## V_O defect in a stack of m-HfO2(010) sandwiched between TiN(001) electrodes, with added O at an areal density of 3.7 nm⁻², in monoclinic HfO2, 6.7 Å from the outermost electrode layer at interface 1, site with 3 Hf nearest neighbours, areal density 9.4×10¹³ cm⁻²
LAK results
remark: one site in one model
charge state at the electrode Fermi level: 2 e
electrons donated by the defect to the electrode (Bader): 1.07